DFT results

r2SCAN gives Ga3Cu8La3 (C2/m, No. 12) an unscreened Drude ħω_p of 3.43 eV, a lowest bare plasma energy over all polarisations of 2.84 eV, a lowest plasmon energy of 12.98 eV, a plasmonic figure of merit −ε′/ε″ at 633 nm of 0.28, a solar absorptivity of the opaque material of 38 % and a VLT (10 nm film) of 27 %.

r2SCAN+U gives MoVTiO6 (P42nm, No. 102) a splitting between the top valence band and the next same-spin band of 0.36 eV.

r2SCAN predicts that Y6PtP2Se3 (C2/m) has an orbital-resolved DOS at E_F for Y 4d (eV⁻¹ per Y atom) of 0.71, an orbital-resolved DOS at E_F for Pt 5d (eV⁻¹ per Pt atom) of 0.10, an orbital-resolved DOS at E_F for P 3p (eV⁻¹ per P atom) of 0.072 and an orbital-resolved DOS at E_F for Se 4p (eV⁻¹ per Se atom) of 0.084.

r2SCAN gives AgFe2Ti3 (P4/mmm, No. 123) a distance between the nearest titanium and iron atoms of 2.54 Å and a distance between the nearest titanium and silver atoms of 2.90 Å.

r2SCAN gives ScZnTlF6 (Imma, No. 74) an average QTAIM atomic volume of Tl of 34.4 Å³, an average QTAIM atomic volume of Zn of 8.4 Å³, an average QTAIM atomic volume of Sc of 8.1 Å³ and an average QTAIM atomic volume of F of 15.4 Å³.

r2SCAN+U predicts that Mo2GdFrO8 (P-3m1, No. 164) has a net magnetization of 0.58 μB/atom.

r2SCAN+U predicts that OsAlCoO6 (P-31c, No. 163) has a distance between the nearest aluminum and oxygen atoms of 1.89 Å, a distance between the nearest osmium and oxygen atoms of 1.89 Å and a distance between the nearest cobalt and oxygen atoms of 2.09 Å.

r2SCAN gives AgPt2Mg8 (Imm2, No. 44) a plasma energy ħω_p of 5.74 eV, an rms Fermi velocity ⟨v_F²⟩^(1/2) of 8.36 ×10⁵ m/s, a ρ·λ of 13.1 ×10⁻¹⁶ Ω m², a minimum plasma frequency of 5.18 eV, a largest intraband plasma frequency of 6.24 eV and a ρ_0λ along the best axis of 11.4 ×10⁻¹⁶ Ω m².

HSE06 gives CoHgKCl6 (C2, No. 5) a maximum absolute site-projected moment within Co spheres of 2.92 μ_B and a maximum absolute site-projected moment within Cl spheres of 0.18 μ_B.

r2SCAN+U gives Co2Bi2O7 (Fd-3m, No. 227) a Pugh's ratio B/G of 1.96, a longitudinal elastic wave velocity (v_l) of 6.17 km/s, a transverse sound velocity of 3.40 km/s, a Debye-averaged speed of sound of 3.79 km/s, a characteristic Debye temperature Θ of 504 K and a glass limit of κ_lat of 1.4 W m-1 K-1.

r2SCAN gives K2Zn3RhF12 (C2/m) a local magnetic moment on Rh of 0.55 μ_B.

r2SCAN gives V2MnTe4 (C2/m, No. 12) a principal EFG component V_zz at the Mn site of -1.40 ×10²¹ V/m², a Mn-site field-gradient asymmetry parameter of 0.44, an absolute value of the nuclear quadrupole coupling constant of manganese of 11.2 MHz, a position of the highest-frequency peak in the manganese NQR spectrum of 3.24 MHz, a principal EFG component V_zz at the V site of 2.17 ×10²¹ V/m² and a V-site field-gradient asymmetry parameter of 0.14.